First-principles data

Task: estimate the DD-PBE0 on HSE06 geometries result for a F$_{\mathrm{C}}$ center in 4H-CSi (4H, k site of the C sublattice, charge state 0 with S = 1/2, near-Cs symmetry).
Answer: net spin on all the C atoms 0.28 electrons, net spin on all the F atoms 0.02 electrons and net spin on all the Si atoms 0.70 electrons

Task: estimate the r2SCAN on HSE06 geometries result for C on Si's site next to Ge on Si's site in alpha-quartz SiO2 in P3221 (charge +1, spin 1/2, about C1 symmetry).
Answer: net spin on all the C atoms 0.00 electrons, net spin on all the Ge atoms 0.00 electrons, net spin on all the O atoms 1.01 electrons and net spin on all the Si atoms -0.01 electrons

Q: What does PBEsol on HSE06 geometries give for the (Vac$_{\mathrm{C}}$–O$_{\mathrm{C}}$) defect complex in diamond (C) (Q = -1, S = 3/2, point group ~Cs) (remark: the ground state is unsure)?
A: The net spin on all the C atoms is 2.85 electrons and the net spin on all the O atoms is 0.14 electrons.